First-principles data

At the revPBE level, ZrSiGeO6 (space group P2) (remark: doubtful: it includes the strain energy of another functional's geometry) shows an excess enthalpy over a mechanical mixture of C222 ZrSi2O6 and C222 ZrGe2O6 of 6.47 meV per atom.